Simulation summary

[r2SCAN] Ni5O8 [F-43m] (remark: doubtful): a = 7.999 angstrom, mass density = 5.469 g/cc, average nearest-neighbor distance ⟨dNN⟩ = 1.879 angstrom
[r2SCAN] Pd3V2 [I4/mmm], uniaxial [110] strain of +1.5%: V/N = 14.2 Å3/atom
[HSE06+D3] C8H12N4 [P-1], uniaxial [001] strain of -1.2% (remark: doubtful): hole effective mass mh* harmonically averaged over directions = 8.379 m_0
[optB86b-vdW] Cr5B3 [I4/mcm], +1.5% biaxial strain in the (001) plane: DOS near EF (about ±0.4 eV) = 0.847 states/eV per atom
[WC] HfMnNiRh [F-43m]: formation enthalpy = -0.40 eV/atom
[r2SCAN] Sc2Ti2WAl3 [I-4m2]: mass density = 5.384 g/cc, average nearest-neighbor distance ⟨dNN⟩ = 2.795 angstrom, a = 4.615 angstrom, unit-cell parameter c = 13.05 angstrom, mean bond length between the W site and its 8 nearest neighbours = 2.800 angstrom
[PBEsol] Cr3Si-type PtV3, pressurized to 3 GPa: DOS near EF (about ±0.2 eV) = 1.404 states/eV per atom
[HLE17] Au2In2Sn [P3m1]: DOS near EF (about ±0.2 eV) = 0.409 states/eV per atom
[HSE06] D019 InTi3, +1% (0001) biaxial strain: calculated band-gap energy = 0.00 eV
[SCAN+rVV10] Co3Pt2Al3 [R-3m]: DOS near EF (about ±0.2 eV) = 0.500 states/eV per atom, spin polarization around the Fermi energy = -39.56 %, largest local spin magnetic moment μ_spin = 1.936 Bohr magnetons
[PBEsol] MgSnF6 [P4/mmm], P4/mmm order with 33% unlike pairs: V/N = 16.5 Å3/atom
[r2SCAN] Ba7N2Sb3 [I4/mmm], pressurized to 3 GPa: V/N = 33.0 Å3/atom
[PET-MAD-S 1.6 (machine-learned potential)] Cs2SnCl6 [I4/mmm], started as P21/c: formation enthalpy = -1.81 eV/atom
[r2SCAN] LaMnCuP2 [F222]: DOS near EF (about ±0.4 eV) = 0.457 states/eV per atom, spin polarization around the Fermi energy = -0.26 %, largest local spin magnetic moment μ_spin = 3.006 Bohr magnetons
[HSE06] CsKAu2Cl8 [C2]: V/N = 32.4 Å3/atom
[SevenNet-l3i5 (machine-learned potential)] NbPdS6Ta [Cm] (remark: doubtful: it includes the strain energy of another functional's geometry): formation enthalpy = -0.81 eV/atom